Crystal  Case  Theory  Result
gas-phase reaction RuH₂F₃ + H₂ → RuH₃F₂ + HF  -  ωB97X-D3(BJ)  length of the new ruthenium–hydrogen bond in the first reaction product 1.57 Å; Ru-H Mayer BO (bond formed, product 1) 0.68; Hirshfeld charge of Ru in the first product 0.59 e; H-F bond length in the second product (bond formed by the reaction) 0.93 Å; Mayer bond order between the newly bonded H and F atoms in the second product 0.97
α-quartz silicon(IV) oxide  N_O–Liᵢ pair, charge +1, spin 1/2, about C1 symmetry, nucleus: N with 2 Si at 1.72 to 1.73 Å and 1 Li at 2.00 Å, part of the defect and with the most spin  r²SCAN on HSE06 geometries  ¹⁴N nuclear quadrupole coupling constant 5.65 MHz; net spin within the atom's Voronoi cell 0.854 electrons